Within DFT (PBEsol), a neutral selenium vacancy defect (Vac_Se) (next to 3 Cr and 1 Ni) in InCr4NiSe8 (indium chromium nickel selenide) (space group F-43m, #216) (supercell size: 28 atoms) (remark: doubtful) is found to have a mean density of states in a window of roughly ±0.4 eV centred on EF of 0.379 states/eV per atom, a degree of spin polarisation around EF of 65.01 %, a total magnetization of the cell of 23.7 Bohr magnetons and a maximum atom-resolved spin moment of 3.088 Bohr magnetons.
A neutral titanium-on-aluminum antisite defect (Ti_Al) in Ti3Nb2Al2C3 (titanium niobium aluminum carbide) (space group R-3m, #166) (supercell size: 40 atoms) was studied in r2SCAN+SOC, where its mean density of states in a window of roughly ±0.4 eV centred on EF equals 0.401 states/eV per atom.